Computed values

According to r2SCAN, monoclinic NaEu(SO4)2 [P2_1/m] has an electron effective mass at 3° from the normal to the bc plane of 11 m0. According to r2SCAN, tetragonal intermetallic FePt9In2 [P4/mmm] has a local magnetic moment on Fe of 3.62 μB. According to r2SCAN, Zr4CuZn [P4/mcc] has an average volume of zirconium atoms by Bader partitioning of 19.5 Å³, an average volume of copper atoms by Bader partitioning of 18.8 Å³ and an average volume of zinc atoms by Bader partitioning of 19.6 Å³. At the r2SCAN+rVV10 level, RbGeBr2F [P21/m] shows a hole mass 7° off [101] of 1.8 m0, an effective hole mass parallel to b of 2.1 m0 and a hole mass 15° off [10−1] of 11 m0.